When the reaction Ru(PhEt)(chd)* → Ru(cyclo[CH2CHCHCHCHCH])(PhEt)* + H* on Ru(10-15) precovered with 5.9 NH per nm² (1.69 nm² cell, PhEt: ethylbenzene, chd: 1,3-cyclohexadiene) is calculated with harmonic transition-state theory on RPBE//rev-vdW-DF2 (remark: the barrier may be far too high, as the path may not begin at the reactant's lowest pose; the layer rearranges into a higher form than its reference, and a lower one may exist; the search may have missed a lower arrangement of the layer; the barrier may be too low, as DFT didn't follow the whole path; may be too fast, as any rise to the separated fragments isn't counted), the log10 of the reactive sticking probability at 300 °C, assuming no blocking by the layer is -19.0.
When IrCl(CO)<sub>3</sub>* → IrCl(CO)<sub>2</sub>* + CO* on Ir(111) precovered with 15.5 Zn atoms/nm² (1.03 nm² cell) is calculated with harmonic transition-state theory on RPBE//rev-vdW-DF2 (remark: the barrier may be too high, as the path starts above the reactants' lowest state; the path may rise further; only an estimate, as no saddle converged; may be too fast, as any rise to the separated fragments isn't counted; further bonds break past the saddle), the log10 of the reaction probability per gas-surface collision at 300 °C is -11.4.